DFT results

Germanium replacing silicon in langasite Ba3Fe3Si2NbO14 (sublattice concentration 1/4) was studied in DFT (r2SCAN) (remark: not the ground state), where its a-axis length equals 8.604 Å, its cell length c equals 5.247 Å, its doped-site bond distance d_avg, averaged over the 4 nearest neighbours equals 1.756 Å and its relative variation of the volume per atom equals 0.757 %.